First-principles data

crystal  symmetry  system  theory  result
Li2ScRhO4  P2/m  -  M06-HF  calculated band gap 11.7 eV
Sr2Ca2Cd2P2BiSb  Cm, monoclinic  -  HSE06  min. optical phonon freq. at Γ (imag. as negative) 42.63 1/cm
wurtzite CdSe  P63mc, hexagonal  under uniaxial strain of -1.5% in the [11-20] direction  r2SCAN  strain energy Es 0.870 meV per atom; longitudinal stress in uniaxial tension (+) or compression (−) -0.644 GPa
CsRbCa2Sb2  P4mm, tetragonal  same cell size and shape as CsRbCa2Bi2  HSE06  calculated band gap 2.0 eV
TiAuIn  F-43m  -  PBEsol  K0 120 GPa
TaNbCo4Al6  I4/mmm, tetragonal  (100) in-plane biaxial strain of -0.5%  BEEF-vdW  atomic volume 13 Å³ per atom
LaIrGaN  P4/nmm, tetragonal  same cell size and shape as LaPtGaN  BEEF-vdW  density of states N(E) averaged over approximately EF ± 0.2 eV 0.428 states/eV per atom
Sb2Ga2PAs3  Pmm2  -  PET-OMAD-S (machine-learned potential)  min. optical phonon freq. at Γ (imag. as negative) -60.87 1/cm